Simulation summary

## Ge<sub>2</sub>N<sub>2</sub>O in Imm2, -1.5% uniaxial strain along [010]
HSE06@PBE results
calculated lowest direct band-gap energy E<sub>dir</sub>: 4.306 eV

## Ca<sub>2</sub>Mg<sub>4</sub>AsBi<sub>3</sub> in Cm, +1.2% uniaxial strain along [001]
SCAN results
calculated lowest direct band-gap energy E<sub>dir</sub>: 0.614 eV